{"formula": "bare CoSi2(111), ending in a Si-Co-Si trilayer", "case": "Mo atom (bonded to 6 F) of intact adsorbed MoF6, coverage 0.91 per nm²", "xc": "PBEsol ΔSCF on r2SCAN+rVV10 geometries", "remark": "not checked against measurements; partly dissociated, with a bond stretched by over 18%; at best metastable, as a reacted form is lower; about the mean of a spin-split line; less sure for a transition metal in a compound", "work-function-corrected Mo 3d5/2 binding energy shift vs. Mo with 6 bonded F neighbours in MoF6 vapour (Φ of the adsorbate-free surface added) [eV]": -8.41}
{"formula": "bare (-111) surface of monoclinic ZrO2", "case": "Mo atom (bonded to O and 4 Cl, and to O of the surface) of intact adsorbed MoOCl4, coverage 0.75 per nm²", "xc": "r2SCAN ΔSCF on r2SCAN+rVV10 geometries", "remark": "not checked against measurements; partly dissociated, with a bond stretched by over 18%; less sure, as electrons probably drifted into a level that the hole pulls down; less sure for a transition metal in a compound", "Mo 3d5/2 XPS chemical shift with respect to Mo bound to O and 4 Cl in gas-phase MoOCl4 [eV]": -2.34, "final-state component of the Mo 3d5/2 core-level shift (CLS) vs. Mo bonded to O and 4 Cl in gas-phase MoOCl4 [eV]": -1.46}
{"formula": "bare Ni(111)", "case": "Mo atom (in C5MoO5; bonded to 5 C and O, and to 3 Ni of the surface) of reacted Mo(CO)6 (split into C5MoO5 (on Ni) and CO (on Ni)), coverage 1.20 per nm²", "xc": "RPBE ΔSCF on r2SCAN+rVV10 geometries", "remark": "not checked against measurements; other products may be lower; less sure for a transition metal in a compound", "Mo 3d5/2 core-level shift vs. Mo bonded to 6 C in gaseous molybdenum hexacarbonyl (adsorbate-free surface work function added) [eV]": -2.15}
{"formula": "(2×2) adatom and rest-atom reconstruction of bare Si(111)", "case": "Mo atom (in ClMoO2; bonded to 2 O and Cl, and to Si of the surface) of reacted MoO2Cl2 (split into ClMoO2 (on Si) and Cl (on Si)), coverage 0.65 per nm²", "xc": "r2SCAN ΔSCF on r2SCAN+rVV10 geometries", "remark": "not checked against measurements; the real surface's full reconstruction is left out; other products may be lower; less sure, as electrons probably drifted into a level that the hole pulls down; about the mean of a spin-split line; less sure for a transition metal in a compound", "Mo 3d5/2 XPS chemical shift vs. Mo bonded to 2 O and 2 Cl in MoO2Cl2 vapor [eV]": -5.75, "electronic relaxation component of the Mo 3d5/2 core-electron binding energy (CEBE) shift from Mo coordinated by 2 O and 2 Cl in gas-phase MoO2Cl2 [eV]": -3.41}
{"formula": "bare bixbyite In2O3(111)", "case": "Mo atom (bonded to 2 O and 2 Cl, and to O of the surface) of intact adsorbed MoO2Cl2, coverage 0.56 per nm²", "xc": "PBEsol ΔSCF on r2SCAN+rVV10 geometries", "remark": "not checked against measurements; at best metastable, as a reacted form is lower; less sure, as electrons probably drifted into a level that the hole pulls down; less sure for a transition metal in a compound", "Mo 3d5/2 XPS chemical shift vs. Mo bonded to 2 O and 2 Cl in MoO2Cl2 vapor [eV]": -2.02}
{"formula": "anatase TiO2(001) hydroxylated to 4.7 terminal OH groups/nm²", "case": "Mo atom (bonded to 2 O and 2 Cl, and to O of the surface) of intact adsorbed MoO2Cl2, coverage 0.78 per nm²", "xc": "PBEsol ΔSCF on r2SCAN+rVV10 geometries", "remark": "not checked against measurements; the real surface's full reconstruction is left out; less sure, as electrons probably drifted into a level that the hole pulls down; less sure for a transition metal in a compound", "Mo 3d5/2 XPS chemical shift vs. Mo bonded to 2 O and 2 Cl in MoO2Cl2 vapor [eV]": -1.23}
{"formula": "pristine Co(0001)", "case": "Mo atom (bonded to 8 C, and to 4 Co of the surface) of intact adsorbed Mo(C6H6)2, coverage 1.19 per nm²", "xc": "RPBE ΔSCF on r2SCAN+rVV10 geometries", "remark": "not checked against measurements; partly dissociated, with a bond stretched by over 18%; about the mean of a spin-split line; less sure for a transition metal in a compound", "work-function-corrected Mo 3d5/2 binding energy shift vs. Mo with 12 bonded C neighbours in Mo(C6H6)2 vapour (Φ of the adsorbate-free surface added) [eV]": 0.10}
{"formula": "pristine Ru(0001)", "case": "Mo atom (bonded to 4 N, and to Ru of the surface) of intact adsorbed Mo(NtBu)2(NMe2)2, coverage 0.63 per nm²", "xc": "PBEsol ΔSCF on r2SCAN+rVV10 geometries", "remark": "not checked against measurements; partly dissociated, with a bond stretched by over 18%; less sure for a transition metal in a compound", "core-level Mo 3d5/2 binding-energy shift (relative to Mo bonded to 4 N in gaseous Mo(NtBu)2(NMe2)2, after adding the adsorbate-free surface's work function) [eV]": -0.99}
{"formula": "amorphous Al2O3 surface at a coverage of 7.2 OH per nm²", "case": "Mo atom (in C12H31MoN4; bonded to 4 N, and to O of the surface) of reacted Mo(NtBu)2(NMe2)2 (turned into C12H31MoN4 (with H from the slab, on O)), coverage 0.45 per nm²", "xc": "PBEsol ΔSCF on r2SCAN+rVV10 geometries", "remark": "not checked against measurements; one small patch, and a learned potential made the glass; the surface is metastable, as it has a lower form; other products may be lower; less sure for a transition metal in a compound", "core-level Mo 3d5/2 binding-energy shift (relative to Mo bonded to 4 N in gaseous Mo(NtBu)2(NMe2)2) [eV]": 0.74}